Simulation summary

Pd₇Al₃ [P-1] by DFT-PBEsol => density of states within about 0.4 eV of the Fermi level 0.316 states/eV per atom
TaMnTe₂ [P2₁/c] by rVV10 => theoretical band gap 0.00 eV
SrCuTaS4 [P21/m] by DFT-HSE06 => formation energy -1.24 eV/atom
MgCd₂Zn₃Te₆ [Pmm2], neutral antisite cadmium on the tellurium sublattice (CdTe) (site 3 of 6), supercell of 24 atoms by DFT-r2SCAN => theoretical widest gap near the Fermi level 0.965 eV, theoretical gap between filled and empty levels 0.000 eV
SrMoNiP₂ [I-4m2], (100) surface, 5.8 Å thick film by DFT-r2SCAN => density of states within about 0.2 eV of the Fermi level 0.614 states/eV per atom
Pt8Pd [I4/mmm], (110) surface, 17.6 Å film by HSEsol => work function 5.87 eV
Zn2SnSe4 [I-42m], Sb substituting for Sn, 1 in 5 by SevenNet-l3i5 (machine-learned potential) => substitution energy 0.76 eV
Cu3Au-type CrPt₃, (311) surface, 4.7 Å thick film by HISS (remark: doubtful: the result may have an error that comes from the set-up or the analysis) => largest spin moment on one atom 3.452 μB